Within DFT (PBEsol), wurtzite AlN [P6_3mc, No. 186] is found to have a bulk modulus of 202 GPa. Experimentally, it has a bulk modulus of 207.9 GPa (hexagonal). NiPd [P63/mmc] was studied in DFT (PBE), where its lowest optical phonon at the zone centre (negative if imaginary) equals 69.66 cm⁻¹. CuO [P42/mmc] (-2.4% biaxial strain in the (001) plane) was studied in DFT (PBEsol), where its lattice constant a equals 2.828 Å, its lattice constant c equals 5.201 Å, its density equals 6.352 g/cm³, its mean distance to the nearest neighbour equals 1.921 Å, its shortest distance from Cu to its first shell of neighbours equals 1.921 Å and its longest distance from Cu to its first shell of neighbours equals 1.921 Å. In experiments on unstrained CuO (tenorite, C2/c), the density is 6.508 g/cm³ (299 K). TiZr3O8 [I-42m, No. 121] (+1% equibiaxial strain in (001)) was studied in DFT (PBE), where its volume equals 11.5 Å³/atom.